Calculated properties

CaO6Si2Zn clinopyroxene / AM05 / computed smallest direct gap: 4.398 eV
rhombohedral AsBrNaY in R3m, #160, external pressure of 8 GPa / DFT (PBE) / computed smallest direct gap: 1.886 eV
rhombohedral Br3Cs2F3In2 in R3m, #160 / PBE0 / computed smallest direct gap: 4.416 eV
SnWS5 in C2, +1.5% shear strain between [010] and [100] / HSE06@PBE (remark: doubtful: the cells may differ in a second way, such as a distortion that only some of them made, so their differences needn't come from the stated change) / computed smallest direct gap: 1.111 eV
SnZnS2 in P-6m2 / optB88-vdW / computed smallest direct gap: 0.701 eV
orthorhombic AlAs2Ga3P2 in Amm2, #38, +1.2% [010] uniaxial strain / PBEsol+D3(BJ) / computed smallest direct gap: 0.932 eV
monoclinic SSe3W2 in P2/m, #10, (001) in-plane biaxial strain of +2%, no out-of-plane cell relaxation / HSE06@PBE / computed smallest direct gap: 1.743 eV
rhombohedral indium aluminum oxide (InAlO3) in R3c, #161 / HSE06+D3(BJ) / computed smallest direct gap: 4.134 eV
tetragonal BBa2Cl17Zr6 in I4/m, #87, (110) in-plane biaxial strain of +2.4% / DFT (PBEsol) / computed smallest direct gap: 1.153 eV
cubic HfO3Sn / DFT (PBEsol) / computed smallest direct gap: 1.698 eV
fluorite HfO2 / HSE06 hybrid DFT / computed smallest direct gap: 5.350 eV; vs measured: HfO2 (phase not stated): smallest direct gap = 5.9 eV
orthorhombic BC2N in P222_1, #17, external pressure of 6 GPa / PW91 / computed smallest direct gap: 2.184 eV